Simulation summary

According to DFT-r2SCAN, PrCe<sub>5</sub>N<sub>6</sub> [#12] has a mean Bader effective charge Q<sub>B</sub> of Ce of 1.78 e, a mean Bader effective charge Q<sub>B</sub> of Pr of 1.70 e and a mean Bader effective charge Q<sub>B</sub> of N of -1.77 e.

According to DFT-r2SCAN, WTiZnBa<sub>3</sub>O<sub>9</sub> [#186] has a mean Bader effective charge Q<sub>B</sub> of Ba of 1.61 e, a mean Bader effective charge Q<sub>B</sub> of Zn of 1.40 e, a mean Bader effective charge Q<sub>B</sub> of Ti of 2.24 e, a mean Bader effective charge Q<sub>B</sub> of W of 3.06 e and a mean Bader effective charge Q<sub>B</sub> of O of -1.28 e.

At the DFT-r2SCAN level, PaLaBa<sub>2</sub>O<sub>6</sub> [#14] shows a mean Bader effective charge Q<sub>B</sub> of Ba of 1.57 e, a mean Bader effective charge Q<sub>B</sub> of La of 2.12 e, a mean Bader effective charge Q<sub>B</sub> of Pa of 2.89 e and a mean Bader effective charge Q<sub>B</sub> of O of -1.36 e.

According to DFT-r2SCAN, Zn<sub>3</sub>NiMg<sub>4</sub> [#123] has a mean Bader effective charge Q<sub>B</sub> of Mg of 1.55 e, a mean Bader effective charge Q<sub>B</sub> of Ni of -1.81 e and a mean Bader effective charge Q<sub>B</sub> of Zn of -1.46 e.

At the r²SCAN+rVV10 level, In2Ta3Cl9 [C2/m] shows a mean Bader effective charge Q<sub>B</sub> of In of 0.81 e, a mean Bader effective charge Q<sub>B</sub> of Ta of 1.43 e and a mean Bader effective charge Q<sub>B</sub> of Cl of -0.66 e.

At the r²SCAN+rVV10 level, Tl<sub>5</sub>Se<sub>2</sub>I [#140] shows a mean Bader effective charge Q<sub>B</sub> of Tl of 0.47 e, a mean Bader effective charge Q<sub>B</sub> of Se of -0.90 e and a mean Bader effective charge Q<sub>B</sub> of I of -0.58 e.

At the DFT-r2SCAN level, VW [Cmmm] shows a mean Bader effective charge Q<sub>B</sub> of V of 0.64 e and a mean Bader effective charge Q<sub>B</sub> of W of -0.64 e.

According to r²SCAN+U, WYBa<sub>2</sub>O<sub>6</sub> [#12] has a mean Bader effective charge Q<sub>B</sub> of Ba of 1.58 e, a mean Bader effective charge Q<sub>B</sub> of Y of 2.20 e, a mean Bader effective charge Q<sub>B</sub> of W of 2.87 e and a mean Bader effective charge Q<sub>B</sub> of O of -1.37 e.

At the DFT-r2SCAN level, Bi<sub>3</sub>O<sub>2</sub>F<sub>5</sub> [#62] shows a mean Bader effective charge Q<sub>B</sub> of Bi of 2.15 e, a mean Bader effective charge Q<sub>B</sub> of O of -1.25 e and a mean Bader effective charge Q<sub>B</sub> of F of -0.79 e.

At the DFT-r2SCAN level, Rh<sub>4</sub>NiCr<sub>3</sub> [#139] shows a mean Bader effective charge Q<sub>B</sub> of Cr of 0.86 e, a mean Bader effective charge Q<sub>B</sub> of Ni of 0.00 e and a mean Bader effective charge Q<sub>B</sub> of Rh of -0.65 e.

At the DFT-r2SCAN level, RbNa2NiO2 [I4/mmm] shows a mean Bader effective charge Q<sub>B</sub> of Rb of 0.72 e, a mean Bader effective charge Q<sub>B</sub> of Na of 0.85 e, a mean Bader effective charge Q<sub>B</sub> of Ni of 0.30 e and a mean Bader effective charge Q<sub>B</sub> of O of -1.36 e.

According to DFT-r2SCAN, NbIrZnO<sub>6</sub> [#102] has a mean Bader effective charge Q<sub>B</sub> of Zn of 1.43 e, a mean Bader effective charge Q<sub>B</sub> of Ir of 2.13 e, a mean Bader effective charge Q<sub>B</sub> of Nb of 2.88 e and a mean Bader effective charge Q<sub>B</sub> of O of -1.07 e.

According to DFT-r2SCAN, LaMg2Sn2 [I4/mmm] has a mean Bader effective charge Q<sub>B</sub> of La of 1.44 e, a mean Bader effective charge Q<sub>B</sub> of Mg of 1.46 e and a mean Bader effective charge Q<sub>B</sub> of Sn of -2.18 e.

According to DFT-r2SCAN, La12Ga5Al [Immm] has a mean Bader effective charge Q<sub>B</sub> of La of 0.83 e, a mean Bader effective charge Q<sub>B</sub> of Ga of -1.60 e and a mean Bader effective charge Q<sub>B</sub> of Al of -1.99 e.

At the DFT-r2SCAN level, CaCu6Ga12 [R-3m] shows a mean Bader effective charge Q<sub>B</sub> of Ca of 1.42 e, a mean Bader effective charge Q<sub>B</sub> of Cu of -0.27 e and a mean Bader effective charge Q<sub>B</sub> of Ga of 0.02 e.

At the DFT-r2SCAN level, InPt<sub>2</sub>La [#194] shows a mean Bader effective charge Q<sub>B</sub> of La of 1.63 e, a mean Bader effective charge Q<sub>B</sub> of Pt of -1.11 e and a mean Bader effective charge Q<sub>B</sub> of In of 0.60 e.

At the DFT-r2SCAN level, NiCo<sub>7</sub> [#225] shows a mean Bader effective charge Q<sub>B</sub> of Co of 0.03 e and a mean Bader effective charge Q<sub>B</sub> of Ni of -0.22 e.

According to DFT-r2SCAN, SrY$_{2}$MnN$_{4}$ [Cmcm] has a mean Bader effective charge Q<sub>B</sub> of Sr of 1.49 e, a mean Bader effective charge Q<sub>B</sub> of Y of 1.98 e, a mean Bader effective charge Q<sub>B</sub> of Mn of 1.39 e and a mean Bader effective charge Q<sub>B</sub> of N of -1.71 e.

At the r²SCAN+rVV10 level, C<sub>16</sub>H<sub>16</sub>N<sub>2</sub>O<sub>5</sub>S [#2] shows a mean Bader effective charge Q<sub>B</sub> of C of 0.23 e, a mean Bader effective charge Q<sub>B</sub> of H of 0.15 e, a mean Bader effective charge Q<sub>B</sub> of O of -1.27 e, a mean Bader effective charge Q<sub>B</sub> of N of -1.41 e and a mean Bader effective charge Q<sub>B</sub> of S of 3.16 e.

According to DFT-r2SCAN, Pd<sub>14</sub>MnNb [#123] has a mean Bader effective charge Q<sub>B</sub> of Nb of 1.58 e, a mean Bader effective charge Q<sub>B</sub> of Mn of 0.99 e and a mean Bader effective charge Q<sub>B</sub> of Pd of -0.18 e.

At the DFT-r2SCAN level, CoFeZrSi<sub>2</sub> [#119] shows a mean Bader effective charge Q<sub>B</sub> of Zr of 1.74 e, a mean Bader effective charge Q<sub>B</sub> of Fe of -0.64 e, a mean Bader effective charge Q<sub>B</sub> of Co of -0.80 e and a mean Bader effective charge Q<sub>B</sub> of Si of -0.15 e.

At the r²SCAN+rVV10 level, GeBr<sub>2</sub> (germanium dibromide) [#64] shows a mean Bader effective charge Q<sub>B</sub> of Ge of 0.99 e and a mean Bader effective charge Q<sub>B</sub> of Br of -0.50 e.

At the DFT-r2SCAN level, Hg<sub>2</sub>MgY [#225] shows a mean Bader effective charge Q<sub>B</sub> of Y of 1.65 e, a mean Bader effective charge Q<sub>B</sub> of Mg of 1.52 e and a mean Bader effective charge Q<sub>B</sub> of Hg of -1.58 e.

According to DFT-r2SCAN, Al<sub>4</sub>Ga<sub>2</sub>Ca [#65] has a mean Bader effective charge Q<sub>B</sub> of Ca of 1.38 e, a mean Bader effective charge Q<sub>B</sub> of Ga of -1.68 e and a mean Bader effective charge Q<sub>B</sub> of Al of 0.50 e.

At the DFT-r2SCAN level, AlGa<sub>2</sub>V<sub>3</sub> [#65] shows a mean Bader effective charge Q<sub>B</sub> of V of 0.54 e, a mean Bader effective charge Q<sub>B</sub> of Ga of -0.97 e and a mean Bader effective charge Q<sub>B</sub> of Al of 0.32 e.

According to DFT-r2SCAN, Mo<sub>3</sub>K<sub>2</sub>As<sub>4</sub>O<sub>20</sub> [#15] has a mean Bader effective charge Q<sub>B</sub> of K of 0.91 e, a mean Bader effective charge Q<sub>B</sub> of Mo of 2.81 e, a mean Bader effective charge Q<sub>B</sub> of As of 2.85 e and a mean Bader effective charge Q<sub>B</sub> of O of -1.08 e.

At the DFT-r2SCAN level, HfTiPd4Al2 [P-6m2] shows a mean Bader effective charge Q<sub>B</sub> of Hf of 1.84 e, a mean Bader effective charge Q<sub>B</sub> of Ti of 1.53 e, a mean Bader effective charge Q<sub>B</sub> of Pd of -1.71 e and a mean Bader effective charge Q<sub>B</sub> of Al of 1.72 e.

According to DFT-r2SCAN, Ni3Pt2 [P21/m] has a mean Bader effective charge Q<sub>B</sub> of Ni of 0.20 e and a mean Bader effective charge Q<sub>B</sub> of Pt of -0.30 e.

According to r²SCAN+rVV10, C<sub>8</sub>H<sub>6</sub>Cl<sub>2</sub>Cu<sub>2</sub>N<sub>4</sub> [#14] has a mean Bader effective charge Q<sub>B</sub> of Cu of 0.78 e, a mean Bader effective charge Q<sub>B</sub> of C of 0.28 e, a mean Bader effective charge Q<sub>B</sub> of N of -0.76 e, a mean Bader effective charge Q<sub>B</sub> of H of 0.11 e and a mean Bader effective charge Q<sub>B</sub> of Cl of -0.69 e.

At the DFT-r2SCAN level, Ba<sub>5</sub>Sb<sub>2</sub>O<sub>11</sub> [#15] shows a mean Bader effective charge Q<sub>B</sub> of Ba of 1.60 e, a mean Bader effective charge Q<sub>B</sub> of Sb of 2.95 e and a mean Bader effective charge Q<sub>B</sub> of O of -1.26 e.

At the r²SCAN+U level, AlMnLa<sub>2</sub>O<sub>6</sub> [#123] shows a mean Bader effective charge Q<sub>B</sub> of La of 2.16 e, a mean Bader effective charge Q<sub>B</sub> of Mn of 1.81 e, a mean Bader effective charge Q<sub>B</sub> of Al of 2.59 e and a mean Bader effective charge Q<sub>B</sub> of O of -1.46 e.

According to r²SCAN+rVV10, AuBa<sub>2</sub>TeSe<sub>5</sub> [#36] has a mean Bader effective charge Q<sub>B</sub> of Ba of 1.44 e, a mean Bader effective charge Q<sub>B</sub> of Au of -0.05 e, a mean Bader effective charge Q<sub>B</sub> of Te of 0.89 e and a mean Bader effective charge Q<sub>B</sub> of Se of -0.74 e.